- InGaZnO4 with an amorphous structure, O atom (bonded to 2 Ga and 1 Zn; 3.66 Å from the defect) at interstitial H (charge +1; as a hydroxyl; nearest metals Zn at 2.5 Å, Zn at 2.5 Å, In at 2.6 Å, Zn at 2.7 Å and Ga at 3.1 Å): r2SCAN (remark: such values missed their lab check; a learned potential made the glass; includes a lasting rearrangement of the glass) C_Q (e²qQ/h) of ¹⁷O 5.17 MHz, asymmetry parameter η of the electric field gradient tensor 0.10
- aluminum vacancy point defect sitting on the 180° wall between polar domains, wall plane (11-20), in AlN with the wurtzite (B4) structure, armchair IDB, q = -3, 1 defect per 107 Å² of wall, rigid planar wall motion: PBEsol on r2SCAN+rVV10 geometries (remark: not checked against measurements; uncorrected for its images' field, which can attract the wall) barrier to the wall stepping through the defect in the more favorable direction 1.172 eV, activation energy for the domain wall to step through the defect (harder direction) 1.173 eV, largest overall uphill energy for the domain wall to get past the defect, easier of the two directions 2.323 eV, overall DW propagation barrier across the defect site (harder direction) 2.323 eV
- quartz (silica) [#154], F_O defect, total magnetic moment 1 μB for q = 0 and 0 μB for q = -1, metastable configuration at q = 0: HSE06 (remark: one charge is never the lowest (negative U); it has rearranged away from the named sites) acceptor ionization energy (0/−) 4.65 eV, (0/−) acceptor level below the conduction band 3.17 eV
- tetragonal WSi2 (tungsten disilicide) [#139], platinum diffusion by exchange with a vacancy, substitutional on the W site, paired with V_W: optB86b-vdW on r2SCAN geometries (remark: not checked against measurements; may not be converged with the cell's size) Eb(solute–vacancy), with Eb > 0 for attraction 0.40 eV
- silicon-I, Sb_Si-N_i pair, charge 0, atom: Si with 1 N at 1.79 Å, 3 Si at 2.27 to 2.34 Å and 1 Sb at 2.78 Å, 1.8 Å from the defect: r2SCAN ΔSCF (remark: such values missed their lab check; one k-point can split like atoms by about 0.3 eV; the frozen core may make Si's shifts 10 to 20% too large) Si 2p BE shift vs. pristine crystal 0.38 eV, initial-state Si 2p binding-energy shift with respect to the pristine crystal 0.35 eV, final-state term of the Si 2p CLS (referenced to the defect-free bulk) 0.03 eV
- InAs (F-43m) at a substitutional Se doping level of 2.8×10²⁰ cm⁻³ (As-site dopant fraction x = 1.56%), neutral dopants in a periodic supercell, lattice constants fixed at the undoped r2SCAN+rVV10 values, without SOC: TASK on r2SCAN geometries (remark: the same calculation in HSE06 missed its lab check; the sampled k-points may miss some valleys) Fermi level relative to the valence band maximum 1.774 eV, energy upshift ΔE of the fundamental absorption edge 1.217 eV, electron optical effective mass 0.259 m_0, ħω_p 1.22 eV
- O2 adsorbed on the Ru(0001) surface with 2.5 preadsorbed acetylacetonate ligands per nm², 1.59 nm² cell, acac: acetylacetonate: r2SCAN+rVV10//rev-vdW-DF2 (remark: the same calculation in rev-vdW-DF2 missed its lab check on clean surfaces; an adsorbed state may be short-lived) surface binding energy of the adsorbate, Eb (negative if bound) -2.65 eV
- MgCu4Sn [F-43m], r2SCAN structure: LAK + Boltzmann transport with a constant relaxation time (remark: the same calculation in r2SCAN missed its lab check on Hall coefficients for a constant mean free path; the mean Hall coefficient's sign depends on the scattering that is assumed) ordinary RH (295 K, B → 0) -2.71 ×10⁻¹⁰ m³/C
- slab model of the monoclinic HfO2 (010) surface (P21/c, free-standing, 6 cation layers), 26 Å² surface cell, 2 NH3 added to each of the top and bottom faces: r2SCAN+rVV10 (remark: not checked against measurements) cation interlayer relaxation Δd_1,2 vs. bulk (counted from the surface inward, top and bottom averaged) 0.0 %, cation interlayer relaxation Δd_2,3 vs. bulk (counted from the surface inward, top and bottom averaged) 0.2 %, cation interlayer relaxation Δd_3,4 vs. bulk (counted from the surface inward, top and bottom averaged) -0.1 %
- gas-phase protolysis Si(CH3)3(N(CH3)2) + HCOOH → Si(CH3)2(N(CH3)2)(OCHO) + CH4: transition-state theory with Eckart tunneling on r2SCAN-D4//ωB97X-D3(BJ) (remark: the same calculation in ωB97M-V missed its lab check on rates) base-10 logarithm of the limiting high-pressure rate constant k∞ in cm³ molecule⁻¹ s⁻¹ at 100 °C -34.7, base-10 logarithm of the limiting high-pressure rate constant k∞ in cm³ molecule⁻¹ s⁻¹ at 200 °C -30.7, base-10 logarithm of the limiting high-pressure rate constant k∞ in cm³ molecule⁻¹ s⁻¹ at 300 °C -28.1, base-10 logarithm of the limiting high-pressure rate constant k∞ in cm³ molecule⁻¹ s⁻¹ at 400 °C -26.2
- Si3N4 (silicon nitride), nitrogen recoil atom, β-phase Si3N4, 17.2 eV primary knock-on atom from a site off the C3 axes, 3-fold coordinated by Si, 182-atom simulation cell at 0 K, launched roughly 3° off [-1010], 55° from head-on with a bonded neighbour, aimed to miss the N atom 4.1 Å ahead by 0.5 Å, one run: r2SCAN molecular dynamics PKA displacement at t = 26.73 fs 2.60 angstrom, PKA displacement at t = 39.31 fs 3.23 angstrom, PKA displacement at t = 60.37 fs 3.15 angstrom, PKA displacement at t = 88.11 fs 3.79 angstrom, PKA displacement at t = 130.75 fs 3.95 angstrom, PKA displacement at t = 195.06 fs 3.29 angstrom
- an isolated pair of neutral B and Sc atoms, lowest electronic state found, classical scattering by the repulsive part of the potential, by centre-of-mass energy: scalar-relativistic ωB97M-V (remark: not checked against measurements) MTCS at 100 eV 1.88 Å², MTCS at 300 eV 1.02 Å², MTCS at 1000 eV 0.415 Å², MTCS at 3000 eV 0.159 Å²
- gas-phase dissociative ionization e⁻ + RhCp(CO)(NCMe) → Rh(CO)(NCMe) + Cp⁺ + 2 e⁻, NCMe: acetonitrile: ωB97M-V//ωB97X-D3(BJ) (remark: not checked against measurements) thermochemical onset at 0 K 11.20 eV
- gaseous Hf(vinyl)Cl3⁺, doublet, cation of: trichloro(vinyl)hafnium: ωB97X-D3(BJ) Hf Hirshfeld charge 0.78 e, Hirshfeld charge of the vinyl ligand 0.46 e, Hirshfeld partial charge on each chlorine atom -0.08 e, integrated spin density on the Hf atom (Hirshfeld partitioning) 0.09, Hirshfeld spin population of the vinyl group 0.88, Hirshfeld spin population per Cl atom 0.01
- germanium–fluorine bond hydrolysis in Ge(OH)3-F by liquid water, extra explicit H2O: 3, medium: pure water, mechanism: associative: LC-ωPBE-D3(BJ)/SMD//B3LYP-D4 (remark: this method missed its lab check; in ωB97M-V/SMD it lies below a neighboring minimum, so is no barrier from that side) ΔG of TS2 vs. separated reactants (H transfer, 25 °C) 11.3 kJ/mol
- Si0.5Ge0.5(100)-(2×1), with one H on each dimer atom, etch step F2(g) → F (on the site's neighbour Ge) + F (on the site's neighbour Ge), with the surface's Ge-Ge parted (the first reaction of F2 near the Si-Ge back bond of (*Ge)(*GeH)(*Si)SiH), at a site with one Si that starts bonded to H at 1.49, Si at 2.36, Ge at 2.40 and Ge at 2.45 Å, 1.22 nm² cell: RPBE//r2SCAN+rVV10 (remark: not checked against measurements; one random arrangement of the alloy) product energy minus the sum of the isolated reactant energies -3.82 eV
- slab model of the monoclinic ZrO2 (-111) surface (P21/c, free-standing, 5 cation layers), εxx = εyy = -3%, clean slab: one-shot HSE06 on r2SCAN+rVV10 orbitals and geometries (remark: not checked against measurements; the k-mesh can miss a band edge) EA (bulk band edge, mean of both faces) 2.71 eV
- Cu(111)/w-Al0.75Sc0.25N(0001)/Cu(111) capacitor in short circuit, film: 8 cation layers, single domain, alloy ordering: zigzag minority-cation chains, electrodes: FCC Cu strained to film, interfaces: abrupt: PBEsol on r2SCAN+rVV10 geometries (remark: the same calculation in HSE06 missed its lab check) n-type SBH (polarization away from the interface) 1.80 eV, electron Schottky barrier height with polarization pointing toward the interface 1.86 eV, hole Schottky barrier height with polarization pointing away from the interface 1.76 eV, p-type SBH (polarization into the interface) 1.71 eV
- a-SiOCN (11 at.% H, Si40O40N18C10H14 supercell), reaction Si-N + H2O → Si-OH + H-N of one molecule with one Si-N bond, one site chosen for a low-lying TS, bond length 1.73 Å, attacked Si neighbors: 2 O + 1 N + 1 C, leaving N neighbors: 3 Si, angles to the bond: 107°, 135°: PBE0-D3(BJ) on r2SCAN+rVV10 geometries (remark: not checked against measurements; the glass is a bond-switching model) insertion energy of the intact molecule from the gas phase to a site beside the bond in the empty glass -0.45 eV
- wurtzite AlN co-doped with Sr (12.5% of cation sites) and Ge (12.5% of cation sites), zero external stress, random alloy modelled by one Al36Sr6Ge6N48 SQS, no domain walls: r2SCAN (remark: not checked against measurements) 33 component of the piezoelectric stress tensor e 1.10 C m⁻², 31 component of the piezoelectric stress tensor e -0.41 C m⁻², 15 component of the piezoelectric stress tensor e -0.35 C m⁻², clamped-film piezoelectric coefficient e31,f -0.76 C m⁻²
- CH3CH(CH2)OH* → CH2CH(CH2)OH* + H* on Ir(111): r2SCAN+rVV10//rev-vdW-DF2 (remark: not checked against measurements) reaction energy relative to isolated adsorbed species, without coadsorbate interactions -0.45 eV
- amorphous In-Ga-Zn oxide (In:Ga:Zn = 2:1:2), O atom (bonded to 2 In and 2 Zn; 3.17 Å from the defect) at an O vacancy (charge +2; the missing O was bonded to 2 In and 2 Zn; nearest metals In at 2.4 Å, Zn at 2.7 Å, In at 2.8 Å, Zn at 3.2 Å and In at 3.6 Å): LAK on r2SCAN geometries (remark: such values missed their lab check; a learned potential made the glass; includes a lasting rearrangement of the glass) C_Q (e²qQ/h) of ¹⁷O 2.75 MHz
- tetragonal (P42/nmc) phase of HfO2 with cation-site Nb on 3.12% of cation sites and anion-site N on 1.56% of anion sites, unstressed, disorder represented by a single Hf31NbO63N quasirandom cell: r2SCAN+rVV10 Nb effective coordination number 4.4, mean bond length around Nb 1.950 angstrom, Hf effective coordination number 6.6, mean bond length around Hf 2.139 angstrom, O effective coordination number 3.3, mean bond length around O 2.135 angstrom
- clean Mo(110) vs. a-Si3N4 bearing 4.3 NH2/nm² and 4.3 NH/nm², initial uptake of MoCl5 after the inhibitor 1-octanethiol (100 Pa; a layer with a one-molecule gap in each cell wherever it stays), p_precursor = 10 Pa: transition-state theory on rev-vdW-DF2//r2SCAN+rVV10 (no better than guessing on published processes) (remark: this method missed its lab check on sticking probabilities; first steps on ideal surfaces, not a film's selectivity; one patch of a glass that a learned potential made; the limits are for a further step that takes 1 s or no time; the slab has a lower form; this approach missed its lab check on selectivity; uptake on Mo(110) is rough; uptake on Si3N4 may be too high) lower bound on log10 of the ratio of uptake rates, Mo(110) to Si3N4, at 550 °C -4.7, upper limit of log10(R_Mo(110)/R_Si3N4) for uptake at 550 °C -3.6
- amorphous multicomponent oxide with In, Ga and Zn cations in a mole ratio of 2:2:1, O atom (bonded to 2 In and 1 Zn at 1.89 to 2.12 Å), defect-free quenched configuration #3: LAK on r2SCAN geometries (remark: such values missed their lab check; a learned potential made the glass) C_Q (e²qQ/h) of ¹⁷O 4.70 MHz
- O-loss channel forming MoOClI⁻ in DEA to gaseous MoO2ClI: B2GP-PLYP-D3(BJ)//ωB97X-D3(BJ) (remark: not checked against measurements) thermochemical onset at 0 K 4.25 eV
- Pca2_1 HfO2 with 12.5 cat.% Y filling consecutive cation layers one by one along the a axis and compensating V_O on 3.12% of O sites, Pbcm-mediated uniform switching, O displaced through the metal planes, Hf28Y4O62 supercell, no external stress: HSE06 on r2SCAN+rVV10 geometries calculated bandgap (at the transition state) 5.0 eV
- thermal ALD of Mo on Mo(321) from MoCp(CO)2(NO), then O2, doses: 10 Pa for 2 s then 100 Pa for 10 s, with 5 s purges: a mean-field microkinetic model on r2SCAN+rVV10//rev-vdW-DF2 (worse than guessing on published processes) (remark: this model missed its lab check; every site acts as a step edge in the model; the model has no sink for the precursor's carbon, so any that stays limits growth; saturation is unsure, as dense layers rebuild the surface; self-limited growth) net growth per cycle (GPC) of Mo at 400 °C 6.0 atoms/nm²
- interstitial H in amorphous In-Ga-Zn-O with an In:Ga:Zn atomic ratio of 4:2:3, S1 (168-atom structural model): HISS (remark: a learned potential made the glass; the activation energy is too high, to judge by measurements; the highest saddle's energy is only estimated) long-range migration enthalpy Em from the ground-state site, q = +1 1.70 eV
- gas-phase conversion of RhCl(PF3)2 to Rh(SiH3)(PF3)2 via silylation by Si2H6 with release of SiH3Cl: r2SCAN-D4//ωB97X-D3(BJ) (remark: not checked against measurements) ΔH of reaction at 298 K -37.8 kJ/mol
- AsH2(NH2) → AsH(NH2) + H (gas phase): ωB97M-V//ωB97X-D3(BJ) (remark: not checked against measurements) D_0 2.86 eV
- entrance-channel complex of the gas-phase AlH(CH3)2 + Si2Cl6 → Al(SiCl3)(CH3)2 + SiHCl3 silylation, singlet state: r2SCAN-D4//ωB97X-D3(BJ) (remark: not checked against measurements) enthalpy at 298 K with respect to the infinitely separated reactants -26.8 kJ/mol